Computed values

In<sub>4</sub>CuPt<sub>2</sub> (space group No. 166), Pd substituting for Pt (Pd<sub>Pt</sub>), 1/8 substitution; r2SCAN+SOC; average DOS within approximately ±0.4 eV of the Fermi level 0.423 states/eV per atom
InSc<sub>4</sub>Se<sub>6</sub> (space group No. 11), Pb substituting for In (Pb<sub>In</sub>), 1/4 substitution; BEEF-vdW; average DOS within approximately ±0.4 eV of the Fermi level 0.357 states/eV per atom
RhIr<sub>2</sub>Nb (space group No. 123), Zr substituting for Nb (Zr<sub>Nb</sub>), 1/8 substitution; OFR2; average DOS within approximately ±0.4 eV of the Fermi level 0.488 states/eV per atom
Au<sub>3</sub>Ca<sub>4</sub>Sb (space group No. 139), neutral Sb on the Au site (Sb<sub>Au</sub>) (8-fold site), 32-atom supercell; DFT-r2SCAN; average DOS within approximately ±0.4 eV of the Fermi level 0.352 states/eV per atom
Al<sub>4</sub>CuAgPt<sub>2</sub> (space group No. 25), Cd substituting for Al (Cd<sub>Al</sub>) (site 4 of 4), 1/16 substitution; SCAN+rVV10; average DOS within approximately ±0.4 eV of the Fermi level 0.250 states/eV per atom
CoPt3 (space group Pm-3m); DFT (LDA); average DOS within approximately ±0.4 eV of the Fermi level 1.398 states/eV per atom; DOS spin polarization near E<sub>F</sub> -40.40 %; largest on-site spin moment 1.774 μ_B [observed: ordered moment 1.64 μB (Cu3Au type, for Co, atomically ordered)]
Ag<sub>3</sub>Pt (space group No. 221), Fe substituting for Ag (Fe<sub>Ag</sub>), dopant: Fe, 16.7%; DFT-r2SCAN; average DOS within approximately ±0.4 eV of the Fermi level 0.402 states/eV per atom; DOS spin polarization near E<sub>F</sub> -40.34 %; M<sub>tot</sub> per cell 3.628 μ_B; largest on-site spin moment 3.370 μ_B
HgSn<sub>2</sub>S<sub>3</sub> (space group No. 139), neutral missing Hg atom (v<sub>Hg</sub>), 30-atom supercell; vdW-DF-C09; average DOS within approximately ±0.4 eV of the Fermi level 0.246 states/eV per atom
CuZnMgSrSi<sub>2</sub> (space group No. 12); GAM; average DOS within approximately ±0.4 eV of the Fermi level 0.358 states/eV per atom
ZnAu<sub>3</sub> (space group No. 221); DFT-PBEsol; average DOS within approximately ±0.4 eV of the Fermi level 0.333 states/eV per atom
Hf6NiTe2 (space group P31m), neutral Hf vacancy (11-fold site), 27-atom cell; SG4; average DOS within approximately ±0.4 eV of the Fermi level 0.691 states/eV per atom
Al<sub>3</sub>CoY<sub>3</sub>Si<sub>2</sub> (space group No. 157), neutral Co on the Al site (Co<sub>Al</sub>), 27-atom supercell; DFT-r2SCAN; average DOS within approximately ±0.4 eV of the Fermi level 0.336 states/eV per atom; DOS spin polarization near E<sub>F</sub> 0.28 %; M<sub>tot</sub> per cell 1.852 μ_B; largest on-site spin moment 1.701 μ_B